{"formula": "Ca₂NbO₃", "sg": "C2/m, #12", "xc": "MACE-MPA-0 (machine-learned potential)", "mean atomic volume [Å3/atom]": 13}
{"formula": "Ru2CuAl3", "sg": "Cmmm", "xc": "LDA", "mean atomic volume [Å3/atom]": 13}
{"formula": "Be₂Zn₃CdSeS₃Te₂", "sg": "P1, #1", "xc": "GGA-PBEsol", "mean atomic volume [Å3/atom]": 21}
{"formula": "Ba2Ag", "sg": "P-3m1", "xc": "LDA", "mean atomic volume [Å3/atom]": 46}